second intermediate of Si-Si bond cleavage by HF$_2$⁻ in water, computed on the Si(SiH$_3$)F$_2$-SiH$_3$ cluster model of silicon, 4 further explicit waters, etchant at 1 mol/L, associative path; at this point: adduct by B3LYP-D4/C-PCM => Si-Si distance (bond to the leaving group) 2.420 Å
gas-phase formation of SiHCl$_2$SiBr$_3$ and HBr from SiBr$_4$ and SiH$_2$Cl$_2$ by silylation by ωB97X-D3(BJ) => Si-Si distance (new bond in the first product) 2.31 Å, Si-Si Mayer bond order (new bond in the first product) 0.90, Hirshfeld charge on the Si at the reaction site in the first product 0.18 e, H-Br distance (new bond in the second product) 1.42 Å, H-Br Mayer bond order (new bond in the second product) 0.99
the first transition state in the aqueous cleavage of the Si-Si bond of SiH(OH)-Si on an edge of a ten-atom cage cut from silicon and capped with H, as on a (100) face (a cluster model of silicon) by NH2O⁻, 3 further explicit waters, etchant at 1 mol/L, associative path; at this point: Si-O forms and H transfer by B3LYP-D4/C-PCM => Si-Si distance (bond to the leaving group) 2.350 Å, magnitude of the imaginary frequency 106 cm-1, Si-O distance (forming bond) 2.532 Å, angle between the forming bond and the bond to the leaving group 84 degrees
second transition state in the aqueous cleavage of the Si-Si bond of SiH3-SiH3 (a cluster model of silicon) by OH⁻, 2 further explicit waters, etchant at 1 mol/L, associative path; at this point: Si-Si breaks by B3LYP-D4/C-PCM => Si-Si distance (bond to the leaving group) 2.732 Å, magnitude of the imaginary frequency 101 cm-1